Simulation summary

r2SCAN meta-GGA gives Sn9In2Sr3 (space group Immm, No. 71) an electrons per atom (filled shells, In 5s) of 1.4, a band centre from the Fermi level (filled shells, In 5s) of -4.88 eV, an electrons per atom (filled shells, In 5p) of 2.0, a band centre from the Fermi level (filled shells, In 5p) of -3.67 eV, an electrons per atom (filled shells, Sn 5s) of 1.6 and a band centre from the Fermi level (filled shells, Sn 5s) of -7.00 eV.

r2SCAN meta-GGA predicts that CuMg2Ca8 (space group C2/m, No. 12) has an electrons per atom (filled shells, Cu 3d) of 9.9 and a band centre from the Fermi level (filled shells, Cu 3d) of -2.83 eV.

r2SCAN+rVV10 predicts that PaK2Cl4F2 (space group C2/m, No. 12) has an electrons per atom (filled shells, K 3p) of 6.0, a band centre from the valence band top (filled shells, K 3p) of -14.52 eV, an electrons per atom (filled shells, Pa 6d) of 1.4, a band centre from the valence band top (filled shells, Pa 6d) of -5.76 eV, an electrons per atom (filled shells, Pa 5f) of 1.8 and a band centre from the valence band top (filled shells, Pa 5f) of -2.08 eV.

r2SCAN meta-GGA gives AuCu3-type UGe3 (space group Pm-3m, No. 221) an electrons per atom (filled shells, U 6d) of 3.0, a band centre from the Fermi level (filled shells, U 6d) of -4.38 eV, an electrons per atom (filled shells, U 5f) of 3.1, a band centre from the Fermi level (filled shells, U 5f) of -1.06 eV, an electrons per atom (filled shells, Ge 4s) of 1.3 and a band centre from the Fermi level (filled shells, Ge 4s) of -8.32 eV.

r2SCAN+rVV10 gives Nb2Se2IBr (space group Imm2) an electrons per atom (filled shells, Br 4p) of 5.3 and a band centre from the valence band top (filled shells, Br 4p) of -4.16 eV.

r2SCAN+U+rVV10 gives CrTl3Br6 (space group P2_1/c, No. 14) an electrons per atom (filled shells, Tl 6s) of 1.9, a band centre from the valence band top (filled shells, Tl 6s) of -3.53 eV, an electrons per atom (filled shells, Tl 6p) of 0.8, an electrons per atom (filled shells, Cr 3d) of 4.5, a band centre from the valence band top (filled shells, Cr 3d) of -2.45 eV and an electrons per atom (filled shells, Br 4p) of 5.4.

r2SCAN meta-GGA gives NaAg4F5 (space group I4/m) an electrons per atom (filled shells, Ag 4d) of 9.9, a band centre from the valence band top (filled shells, Ag 4d) of -1.45 eV, an electrons per atom (filled shells, F 2p) of 5.7 and a band centre from the valence band top (filled shells, F 2p) of -3.39 eV.

r2SCAN meta-GGA gives Gd2TiMoO8 (space group I-4) an electrons per atom (filled shells, Mo 4d) of 3.3, a band centre from the valence band top (filled shells, Mo 4d) of -4.95 eV, an electrons per atom (filled shells, O 2p) of 4.8 and a band centre from the valence band top (filled shells, O 2p) of -2.27 eV.

r2SCAN+rVV10 gives GaYCs2Br6 (space group P2_1/c, No. 14) an electrons per atom (filled shells, Br 4p) of 5.5 and a band centre from the valence band top (filled shells, Br 4p) of -2.16 eV.

r2SCAN meta-GGA gives K2PdU3O12 (space group R-3m) an electrons per atom (filled shells, K 3p) of 6.0, a band centre from the valence band top (filled shells, K 3p) of -12.74 eV, an electrons per atom (filled shells, Pd 4d) of 7.7, a band centre from the valence band top (filled shells, Pd 4d) of -3.76 eV, an electrons per atom (filled shells, U 6d) of 1.7 and a band centre from the valence band top (filled shells, U 6d) of -3.40 eV.

r2SCAN meta-GGA predicts that Sn4PtSr (space group Cmcm, No. 63) has an electrons per atom (filled shells, Pt 5d) of 9.1, a band centre from the Fermi level (filled shells, Pt 5d) of -3.99 eV, an electrons per atom (filled shells, Sn 5s) of 1.6, a band centre from the Fermi level (filled shells, Sn 5s) of -7.23 eV, an electrons per atom (filled shells, Sn 5p) of 2.7 and a band centre from the Fermi level (filled shells, Sn 5p) of -3.27 eV.

r2SCAN+rVV10 predicts that NpBaLiSe3 (space group Cmcm, No. 63) has an electrons per atom (filled shells, Ba 5p) of 6.0, a band centre from the valence band top (filled shells, Ba 5p) of -13.65 eV, an electrons per atom (filled shells, Np 6d) of 2.0, an electrons per atom (filled shells, Np 5f) of 4.2, a band centre from the valence band top (filled shells, Np 5f) of -0.54 eV and an electrons per atom (filled shells, Se 4p) of 4.9.

r2SCAN meta-GGA gives Na2K4TeO6 (space group P2_1/c, No. 14) an electrons per atom (filled shells, K 3p) of 5.9, a band centre from the valence band top (filled shells, K 3p) of -12.69 eV, an electrons per atom (filled shells, Te 5s) of 0.7, a band centre from the valence band top (filled shells, Te 5s) of -8.42 eV, an electrons per atom (filled shells, Te 5p) of 1.3 and a band centre from the valence band top (filled shells, Te 5p) of -4.28 eV.

r2SCAN+rVV10 gives C6H11Cl5OZr (space group P-1, No. 2) an electrons per atom (filled shells, O 2p) of 4.6, a band centre from the valence band top (filled shells, O 2p) of -4.19 eV, an electrons per atom (filled shells, Cl 3p) of 5.3 and a band centre from the valence band top (filled shells, Cl 3p) of -1.28 eV.

r2SCAN+rVV10 gives BaSrNI (space group R-3m) an electrons per atom (filled shells, Ba 5p) of 5.9, a band centre from the valence band top (filled shells, Ba 5p) of -12.44 eV, an electrons per atom (filled shells, N 2p) of 4.8, a band centre from the valence band top (filled shells, N 2p) of -0.40 eV, an electrons per atom (filled shells, I 5p) of 5.7 and a band centre from the valence band top (filled shells, I 5p) of -3.31 eV.

r2SCAN meta-GGA predicts that Rh2MnMg (space group P4/mmm, No. 123) has an electrons per atom (filled shells, Mn 3d) of 5.5, a band centre from the Fermi level (filled shells, Mn 3d) of -2.70 eV, an electrons per atom (filled shells, Rh 4d) of 8.6 and a band centre from the Fermi level (filled shells, Rh 4d) of -2.28 eV.